Computed values

Within PET-MAD-S 1.6 (machine-learned potential), orthorhombic VReIrPt intermetallic (space group #25) is found to have a formation energy of -0.4 eV atom⁻¹. Within r2SCAN meta-GGA, chalcopyrite GaLiSe2 (remark: doubtful: it includes the strain energy of another functional's geometry) is found to have a formation energy of -1.1 eV atom⁻¹. tetragonal TiSi5N8 (space group #82) was studied in DFT (PBEsol), where its formation energy equals -1.2 eV atom⁻¹. In experiments on Cu3Au (Pm-3m), the formation enthalpy is -0.0694 eV/atom (L12). auricupride (Cu3Au) was studied in LAK, where its formation energy equals 0.0 eV atom⁻¹. tetragonal ordered KBr0.5I0.5 (space group #123) was studied in PET-MAD-S 1.6+D3(BJ) (machine-learned potential), where its formation energy equals -2.0 eV atom⁻¹. As measured, CuO (monoclinic, C2/c) has a formation enthalpy of -155.2 kJ/mol, or -0.8043 eV/atom (298 K). cubic copper oxide (CuO) (space group #225) was studied in DFT-LDA, where its formation energy equals -0.7 eV atom⁻¹. tetragonal strontium chromium cobalt oxide (Sr2CrCoO6) (space group #123) was studied in DFT (PBEsol), where its formation energy equals -2.2 eV atom⁻¹. trigonal manganese thallium oxide (Mn5Tl3O14) (space group #157) was studied in PBE+U, where its formation energy equals -1.3 eV atom⁻¹. orthorhombic scandium lead niobium oxide (ScPb2NbO6) (space group #38) was studied in DFT (PBEsol) (remark: doubtful: it includes the strain energy of another functional's geometry), where its formation energy equals -2.3 eV atom⁻¹. Experiment gives RbBr (cubic, Fm-3m) a formation enthalpy of -394.6 kJ/mol, or -2.045 eV/atom (298 K). CsCl-type RbBr (space group #221) was studied in DFT (PBE), where its formation energy equals -1.8 eV atom⁻¹. Within revTPSS, monoclinic ordered CuIn0.5Al0.5O2 (space group #10) (remark: doubtful: it includes the strain energy of another functional's geometry) is found to have a formation energy of -1.5 eV atom⁻¹. orthorhombic RuFe intermetallic (space group #65) was studied in r2SCAN meta-GGA (remark: doubtful: it includes the strain energy of another functional's geometry), where its formation energy equals 0.2 eV atom⁻¹. Within DFT-LDA, trigonal TaSiC2 (space group #156) (remark: doubtful: it includes the strain energy of another functional's geometry) is found to have a formation energy of 0.1 eV atom⁻¹. hexagonal silver sodium beryllium fluoride (AgNaBeF4) (space group #173) was studied in r2SCAN meta-GGA, where its formation energy equals -2.7 eV atom⁻¹. orthorhombic NdCoAl4 intermetallic (space group #51) was studied in DFT (PBEsol), where its formation energy equals -0.5 eV atom⁻¹. Ru2Ni2GeSi (space group P-6m2) was studied in PET-OMat-S (machine-learned potential), where its formation energy equals -0.3 eV atom⁻¹.